Relaxed structures from a DFT study of the reaction Ru(Me-amd)2(CO)2* → Ru(Me-amd)2(CO)* + CO* on Ru(0001) precovered with 13.2 Al per nm²

They can include metastable forms and reference structures, such as a clean host or a free molecule. Learned potentials proposed many of the starting structures, and made any amorphous part.

A slab (Al21Ru100), relaxed in rev-vdW-DF2 with the first 50 atoms held:
121
Lattice="13.5531 0 0 -6.7765 11.7373 0 0 0 30" pbc="T T F"
Ru 0 1.565 6
Ru 2.711 1.565 6
Ru 5.421 1.565 6
Ru 8.132 1.565 6
Ru 10.842 1.565 6
Ru -1.355 3.912 6
Ru 1.355 3.912 6
Ru 4.066 3.912 6
Ru 6.777 3.912 6
Ru 9.487 3.912 6
Ru -2.711 6.26 6
Ru 0 6.26 6
Ru 2.711 6.26 6
Ru 5.421 6.26 6
Ru 8.132 6.26 6
Ru -4.066 8.607 6
Ru -1.355 8.607 6
Ru 1.355 8.607 6
Ru 4.066 8.607 6
Ru 6.776 8.607 6
Ru -5.421 10.955 6
Ru -2.711 10.955 6
Ru 0 10.955 6
Ru 2.711 10.955 6
Ru 5.421 10.955 6
Ru 1.355 0.782 8.138
Ru 4.066 0.782 8.138
Ru 6.777 0.782 8.138
Ru 9.487 0.782 8.138
Ru 12.198 0.782 8.138
Ru 0 3.13 8.138
Ru 2.711 3.13 8.138
Ru 5.421 3.13 8.138
Ru 8.132 3.13 8.138
Ru 10.843 3.13 8.138
Ru -1.355 5.477 8.138
Ru 1.355 5.477 8.138
Ru 4.066 5.477 8.138
Ru 6.777 5.477 8.138
Ru 9.487 5.477 8.138
Ru -2.711 7.825 8.138
Ru 0 7.825 8.138
Ru 2.711 7.825 8.138
Ru 5.421 7.825 8.138
Ru 8.132 7.825 8.138
Ru -4.066 10.172 8.138
Ru -1.355 10.172 8.138
Ru 1.355 10.172 8.138
Ru 4.066 10.172 8.138
Ru 6.777 10.172 8.138
Ru 5.427 1.562 10.237
Ru 8.132 1.561 10.246
Ru 10.842 1.56 10.239
Ru -1.352 3.912 10.232
Ru 4.061 3.914 10.232
Ru 6.782 3.918 10.249
Ru 9.487 3.917 10.24
Ru -2.711 6.258 10.243
Ru 0.008 6.263 10.247
Ru 2.705 6.26 10.245
Ru 5.426 6.262 10.239
Ru 8.133 6.255 10.248
Ru -4.065 8.609 10.235
Ru -1.347 8.609 10.247
Ru 6.774 8.604 10.24
Ru -5.42 10.949 10.247
Ru -0.003 1.562 10.253
Ru 2.714 1.566 10.255
Ru 1.356 3.913 10.259
Ru 1.356 8.603 10.253
Ru 4.064 8.608 10.256
Ru -2.706 10.957 10.252
Ru 0 10.956 10.252
Ru 2.712 10.954 10.252
Ru 5.424 10.954 10.255
Ru 8.14 3.147 12.344
Ru 10.85 3.144 12.339
Ru 5.418 3.155 12.338
Ru -1.365 5.463 12.343
Ru 4.094 5.465 12.343
Ru -2.725 7.816 12.347
Ru 8.151 7.817 12.35
Ru 1.361 0.775 12.377
Ru 4.077 0.791 12.392
Ru 6.782 0.798 12.4
Ru 9.49 0.798 12.405
Ru 12.194 0.786 12.393
Ru -0.006 3.13 12.37
Ru 2.721 3.131 12.37
Ru 1.358 5.47 12.415
Ru 6.773 5.473 12.397
Ru 9.499 5.476 12.419
Ru -0.011 7.813 12.415
Ru 2.727 7.808 12.412
Ru 5.433 7.807 12.369
Ru 6.79 10.143 12.391
Ru -4.056 10.156 12.364
Ru -1.36 10.16 12.406
Ru 1.358 10.169 12.398
Ru 4.074 10.16 12.401
Al -0.004 1.597 14.475
Al 2.719 1.617 14.477
Al 5.409 1.805 14.467
Al 8.123 1.78 14.481
Al 10.855 1.789 14.476
Al 1.343 3.865 14.477
Al -2.541 4.603 14.456
Al 8.082 4.629 14.472
Al 5.32 4.681 14.454
Al -0.168 6.114 14.482
Al 2.885 6.088 14.48
Al -4.073 7.212 14.466
Al 6.866 8.229 14.471
Al -1.547 8.492 14.49
Al 1.34 8.537 14.484
Al 4.165 8.502 14.499
Al -5.389 10.83 14.47
Al -2.76 10.944 14.49
Al 5.468 10.927 14.489
Al -0.024 11.002 14.486
Al 2.719 10.993 14.488
